DFT results

At the PBEsol level, ordered Ba0.5Sr0.5Ga (C2) shows a calculated energy band gap of 0.00 eV.
At the HSE06 level, PtAl5 (P-3m1) (fixed NiAl5 cell) shows a calculated energy band gap of 0.00 eV.
At the HSE06 level, LaGa (Pm-3m) shows a calculated energy band gap of 0.00 eV.
According to WC, Rh5Sn3 (Cmmm) (-3.6% biaxial strain in the (001) plane, other dimensions held) has a calculated energy band gap of 0.00 eV.
At the LDA level, Nb3Zn2 (I4/mmm) shows a calculated energy band gap of 0.00 eV.
At the PBEsol level, rhombohedral In2O3 shows a calculated energy band gap of 1.09 eV. When In2O3 (R-3c) is measured, the optical gap is 3.7 eV (corundum (α)).
According to HSE06, Li3N (P6/mmm) (+2% biaxial strain in the (0001) plane, other dimensions held) has a calculated energy band gap of 1.92 eV. When unstrained Li3N (P6/mmm) is measured, the band gap is 2.2 eV (300 K).
At the r2SCAN level, W6NiGa (Pm-3) (+1.2% biaxial strain in the (110) plane) shows a calculated energy band gap of 0.00 eV.
At the MS-PBEl level, MnP-type ZrTe (Pnma) (at 3 GPa) shows a calculated energy band gap of 0.00 eV.
At the HSE06 level, BiSF (P4/nmm) shows a calculated energy band gap of 2.39 eV.
According to N12-SX, weberite-type La3TaO7 has a calculated energy band gap of 5.11 eV. In experiments on it, the band gap is 4.6 eV (orthorhombic weberite).
At the vdW-DF-C09 level, Rb8AgAuBr6 (Immm) shows a calculated energy band gap of 2.39 eV.